DFT results

Ti₄Zn₃In (space group P4/mmm, tetragonal) was studied in DFT (r2SCAN), where its total magnetic moment per atom equals 0.00 μ_B/atom. Within DFT (r2SCAN), InAlIrO6 (space group P-31c) is found to have a pressure derivative of the band gap of -3.4 meV/GPa, a calculated V(dE_g/dV) of 0.61 eV, a calculated hydrostatic deformation potential of the lowest direct gap (dE/d ln V) of 0.63 eV, a normalized volume derivative of the magnetic moment, (V/M)(dM/dV) of 0.20 and an inverse volume compressibility of 177 GPa. Within DFT (r2SCAN), the 119Sn Mössbauer spectrum of Sr4IrSn8 (space group Pmm2) is found to have a ⟨δ⟩ relative to CaSnO₃ or SnO₂ of 2.27 mm/s. Within r2SCAN+rVV10, Hg₂TeS (space group I-42d, tetragonal) is found to have a DOS at EF of 0.004 per eV per atom. Within DFT (r2SCAN), CaNiGa₃ (space group Cmcm, orthorhombic) is found to have a spectral reflectance R(λ) at 450 nm of 50 %, a spectral reflectance R(λ) at 550 nm of 55 %, a spectral reflectance R(λ) at 633 nm of 60 % and a spectral reflectance R(λ) at 650 nm of 60 %. MnPt5As (space group P4/mmm) was studied in DFT (r2SCAN), where its shortest Pt–As distance equals 2.53 angstrom, its shortest Mn–Pt distance equals 2.79 angstrom and its smallest platinum–platinum separation d_min equals 2.79 angstrom. Within r2SCAN+rVV10, C₄H₂₂Cl₃O₁₀Pr (space group P-1, triclinic) is found to have an average QTAIM charge of Pr of 2.37 e, an average QTAIM charge of H of 0.47 e, an average QTAIM charge of C of 0.48 e, an average QTAIM charge of O of -1.24 e and an average QTAIM charge of Cl of -0.74 e. PdBiAs₂ (space group C2/m, monoclinic) was studied in DFT (r2SCAN), where its second-order elastic constant C46 equals -6.9 GPa.